DFT results

With r2SCAN+rVV10, we obtain for the reaction Si-H* + SiH2(NHtBu)2 → Si-SiH2(NHtBu)* + tBuNH2 (ligand exchange on a hydrogen-ended surface) on Si(100)-(2×1), with one H on each dimer atom (1.18 nm² cell) a change in outward dipole moment per cell from the pre-reaction to the post-reaction surface (any gaseous product removed) of 0.26 e Å.

With r2SCAN+rVV10, we obtain for the reaction AlMe2Cl → AlMeCl* + Me* (dissociative adsorption) on clean m-HfO₂(1̄11) (lateral cell size 1.31 nm²) (remark: other bonds change too) an outward dipole change Δμ per cell (TS − initial surface) of -0.21 e Å and a change in the outward cell dipole on forming the adsorbed products, relative to the surface before the step of -0.23 e Å.

With r2SCAN+rVV10, we obtain for the etch step *Al + *OH + HCl(g) + H2O(g) → *Al-Cl + H2O(g) + H2O(g) (HCl turning OH into H2O, with H2O as the proton's relay) on (0001)-oriented AlN whose top aluminum layer is 75% OH-capped and 25% H₂O-capped (1.00 nm² slab model) (remark: other bonds change too; the polar slab has an unscreened field; the product has a lower form; the surface is metastable, as it has a lower form) a change in outward dipole moment per cell after the reaction step and removal of any gaseous product, relative to the surface before the step of 0.01 e Å.

With r2SCAN+rVV10, we obtain for the etch step CCl4(g) → CCl3 (on 2 Ga) + Cl (on 1 Ga), where the CCl3 is held only through its Cl, with no bond from its C to the surface (CCl4 breaking its C-Cl bond) on GaN(101̄0) (clean surface) (0.99 nm² slab model) (remark: a structure isn't fully relaxed) a dipole change Δμ per cell along the outward surface normal (TS minus starting surface) of 0.42 e Å.

With r2SCAN+rVV10, we obtain for the reaction O-H* + Ge(OMe)4 → O-Ge(OMe)3* + MeOH (first ligand exchange) on hydroxylated α-Al2O3(0001), with 15.3 bridging OH per nm² (1.37 nm² cell) a change in outward dipole moment per cell from the pre-reaction to the post-reaction surface (any gaseous product removed) of 0.13 e Å.

With r2SCAN+rVV10, we obtain for the etch step (*N)2(*NH)SiH + HF(g) + H2O(g) → (*N)(*NH)SiHF + *NH + H2O(g) (HF breaking the Si-N back bond (to *N), with H2O as the proton's relay) on Si-H/NH-terminated β-Si₃N₄(0001) at 6.0 and 6.0 nm⁻² respectively (1.50 nm² slab model) a change in outward dipole moment per cell after the reaction step and removal of any gaseous product, relative to the surface before the step of -0.03 e Å.

Calculations on the etch step *Ta + *OH + HBr(g) → *Ta-Br + H2O(g) (HBr turning OH into H2O) on amorphous Ta2O5 with 4.7 OH per nm² (at a site with one Ta that starts bonded to O at 1.86, O at 1.90, O at 1.93, O at 1.97, O at 2.16 and O at 2.17 Å, 1.27 nm² cell) with r2SCAN+rVV10 (remark: one patch of a glass that a learned potential made; the surface is metastable, as it has a lower form) yield a change in outward dipole moment per cell after the reaction step and removal of any gaseous product, relative to the surface before the step of -0.41 e Å.

With r2SCAN+rVV10, we obtain for the etch step *In + *PH2 + HF(g) → *In-F + PH3(g) (HF turning PH2 into PH3; once the site has reacted with 2 HF) on bare InP(110) (1.47 nm² cell) (remark: the saddle covers only a later part of the step) a dipole change Δμ per cell along the outward surface normal (TS minus starting surface) of 0.11 e Å.

Calculations on the etch step (*Ge)(*GeH)2GeH + NH3(g) → (*GeH)2GeH(NH2) + *GeH (NH3 breaking the Ge-Ge back bond) on Ge(110) with a monolayer of H (one on each outermost Ge atom) (1.36 nm² slab model) with r2SCAN+rVV10 yield a dipole change Δμ per cell along the outward surface normal (adsorbed-product state minus starting surface) of 0.10 e Å.

Calculations on a neutral P atom on Si's site in clean Si(001)-2×1, strained by +1.5% in its plane (lateral cell size 2.44 nm²) with r2SCAN+rVV10 (remark: the reference's carrier lies at the surface, so it depends on that one's depth) yield a change in the cell's outward dipole (with P in the top atomic layer, from the slab with P in the ninth atomic layer) of 0.71 e Å, a change in the cell's outward dipole (with P in the second atomic layer, from the slab with P in the ninth atomic layer) of 0.65 e Å, a change in the cell's outward dipole (with P in the third atomic layer (between the dimer rows), from the slab with P in the ninth atomic layer) of 0.61 e Å, a change in the cell's outward dipole (with P in the third atomic layer (under a dimer row), from the slab with P in the ninth atomic layer) of 0.63 e Å, a change in the cell's outward dipole (with P in the fourth atomic layer (between the dimer rows), from the slab with P in the ninth atomic layer) of 0.52 e Å and a change in the cell's outward dipole (with P in the fourth atomic layer (under a dimer row), from the slab with P in the ninth atomic layer) of 0.57 e Å.

Calculations on the etch step *Ga + *OH + HF(g) + H2O(g) → *Ga-F + H2O(g) + H2O(g) (HF turning OH into H2O, with H2O as the proton's relay) on hydroxylated β-Ga₂O₃(010) with 5.8 μ1-OH and 5.8 μ-OH per nm² (1.37 nm² slab model) with r2SCAN+rVV10 (remark: the saddle covers only a later part of the step) yield a dipole change Δμ per cell along the outward surface normal (TS minus starting surface) of -0.11 e Å.

With r2SCAN+rVV10, we obtain for the etch step *GaCl2 + Cl2(g) → *GaCl2-Cl + Cl (on 1 P), where Cl is shared with Ga (Cl2 splitting its Cl-Cl bond; once the site has reacted with 2 Cl2) on bare GaP(110) (1.25 nm² cell) (remark: the molecule first splits at other atoms; the saddle covers only a later part of the step) a dipole change Δμ per cell along the outward surface normal (TS minus starting surface) of -0.03 e Å.

With r2SCAN+rVV10, we obtain for the etch step (*O)3Si(OSi(CH3)3) + HF(g) → (*O)2SiF(OSi(CH3)3) + *OH (HF breaking the Si-O back bond) on amorphous SiO₂ carrying 2.1 O-bound trimethylsilyl groups and 2.1 OH on each square nanometer (initial coordination shell of the reacting Si: 4 O at 1.59, 1.61, 1.65 and 1.65 Å, scissile bond 1.65 Å, supercell area 1.45 nm²) (remark: one patch of a glass that a learned potential made; one site of one small amorphous model) a dipole change Δμ per cell along the outward surface normal (adsorbed-product state minus starting surface) of -0.01 e Å.

With r2SCAN+rVV10, we obtain for the reaction InCl(g) → InCl* (adsorption of a growth species) on adsorbate-free AlAs(001)-c(4×4)β (lateral cell size 1.28 nm²) (remark: a bond of the slab itself opens) a change in the cell's outward dipole (with the molecule adsorbed, from the slab before adsorption) of -0.42 e Å.

With r2SCAN+rVV10, we obtain for the etch step (*Si)Ge(OH)3 + H2O(g) → *SiH + Ge(OH)4(g) (H2O breaking the last Ge-Si back bond; once the site has reacted with 2 H2O) on (100)-oriented Si₀.₅Ge₀.₅ with a 2×1 surface whose dimer atoms each carry one H (reaction site: Ge, initial bonds to O: 1.78, 1.79 and 1.80 Å, to Si: 2.39 Å, bond broken: 2.39 Å, cell area: 1.22 nm²) (remark: one random arrangement of the alloy) a dipole change Δμ per cell along the outward surface normal (TS minus starting surface) of 0.15 e Å, a Hirshfeld atomic charge q(Si) of the reacting atom at the TS of -0.08 e, a Hirshfeld atomic charge q(Ge) of the reacting atom at the TS of 0.62 e, a Hirshfeld atomic charge q(O) of the reacting atom at the TS of -0.15 e and a Hirshfeld atomic charge q(H) of the reacting atom at the TS of 0.07 e.

With r2SCAN+rVV10, we obtain for the etch step *In + *OH + HF(g) → *In-F + H2O(g) (HF turning OH into H2O; once the site has reacted with 1 HF) on pristine bixbyite In₂O₃(111) (1.78 nm² slab model) a change in outward dipole moment per cell after the reaction step and removal of any gaseous product, relative to the surface before the step of -0.26 e Å.

Calculations on the reaction BH2* → BH* + H* (decomposition of an adsorbed fragment; the group's H moves to a surface C atom that is two bonds from its site) at two neighbouring top atoms (C-BH2 and bare C) on otherwise H-covered diamond(111) (lateral cell size 0.88 nm²) with r2SCAN+rVV10 yield an outward dipole change Δμ per cell (TS − initial surface) of -0.04 e Å and a change in the outward cell dipole on forming the adsorbed products, relative to the surface before the step of 0.01 e Å.